Simulation summary

| formula | symmetry | case | method | remark | result |
|---|---|---|---|---|---|
| cubic Cu | #225 | O_i migration, rate-limiting transition state for 3D diffusion, O adjacent to 4 Cu | r2SCAN | - | lower vibrational energy ħω of O perpendicular to the migration path (host atoms fixed) 68 meV; higher O vibrational frequency ħω normal to the jump path in a rigid host lattice 68 meV |
| Pca2₁ ZrO2 with 6.25% Pr on cation sites, compensated by vacancies on 1.56% of O sites | - | 0 GPa, Zr30Pr2O63 quasirandom supercell, single configuration, single domain, 1-axis on the long axis, 3-axis on the polarization vector as defined from cubic fluorite | r2SCAN+rVV10 | not checked against measurements | C44 82 GPa; C55 76 GPa; C66 108 GPa |